DFT-r2SCAN run on zinc-blende InP in F-43m, Na on In's site, charge -2 finished: radial distance R of the 4 nearest P atoms from Na = 2.64 Å, Na–P stretching force constant for the 4 nearest P neighbors = 3.3 eV/Å²